CCSD(T)//ωB97X-D3(BJ) gives the gas-phase oxygen atom transfer (OAT) reaction of Pt(CH3)2(CO) with N2O forming PtO(CH3)2(CO) and N2 (remark: the same calculation in ωB97M-V missed its lab check on activation energies; a lower saddle may exist; a far lower saddle may exist; its basis overbinds saddles with such heavy atoms, so the barrier is probably too low) an activation enthalpy at 298 K (from separated reactants, singlet path) of 116.6 kJ/mol.